We ran HSE06 ΔSCF on a C atom (bonded to 4 Si at 1.86 to 1.95 Å; 3.1 Å from the defect's centre; 3.7 Å into the 4H-SiC from the interface) at a C vacancy (charge +2; 5.6 Å into the 4H-SiC from the interface) in a stack of 4H-SiC(1-100)/SiO2 interface structure (remark: atoms' shifts narrowly missed their lab check; one small model of the interface) and found that its ΔEB(C 1s) relative to the same atom in the defect-free system is 0.91 eV.

We ran r2SCAN ΔSCF on r2SCAN+rVV10 geometries on a C atom (in a molecule with no bond to the surface; bonded to 3 H and C; one of 3 alike) of intact adsorbed tBuCOOH on amorphous SiO2 with 4.1 OH groups/nm² (surface concentration Γ = 0.69 nm⁻²) (remark: not checked against measurements; one small patch, and a learned potential made the glass; the surface is metastable, as it has a lower form) and found that its core-level C 1s binding-energy shift (relative to C bonded to 3 H and C in gaseous tBuCOOH, a mean over 3 such atoms) is -0.50 eV, its initial-state part of the C 1s shift (relative to C bonded to 3 H and C in gaseous tBuCOOH, a mean over 3 such atoms) is 0.17 eV and its final-state (screening) part of the C 1s shift (relative to C bonded to 3 H and C in gaseous tBuCOOH, a mean over 3 such atoms) is -0.67 eV.

When a C atom (bonded to H and 2 C; C-C 1.39 Å) of intact adsorbed pyridine on bare amorphous Al2O3 substrate (surface concentration Γ = 0.90 nm⁻²) is calculated with HSE06 ΔSCF on r2SCAN+rVV10 geometries (remark: not checked against measurements; one small patch, and a learned potential made the glass; a bond of the surface opens; less sure, as electrons probably drifted into a level that the hole pulls down), the core-level C 1s binding-energy shift (relative to C bonded to H and 2 C in gaseous pyridine, 1.39 and 1.39 Å from its heavy neighbours) is 1.44 eV.

We ran HSE06 ΔSCF on r2SCAN+rVV10 geometries on a C atom (bonded to O and Mo, and to La of the surface) of intact adsorbed Mo(CO)6 on adsorbate-free hexagonal La2O3(0001) (surface concentration Γ = 0.83 nm⁻²) (remark: not checked against measurements; a bond of the surface opens; a little less sure, as it converged slowly) and found that its C 1s CLS relative to the C bonded to O and Mo in gas-phase molybdenum hexacarbonyl is -2.45 eV.